With SCAN, we obtain for HfZr2TiS6O2 [No. 5] (remark: doubtful: it includes the strain energy of another functional's geometry) a formation energy referenced to the C222 phases of HfZr2TiO8 and HfZr2TiS8 of 214.6 meV atom⁻¹.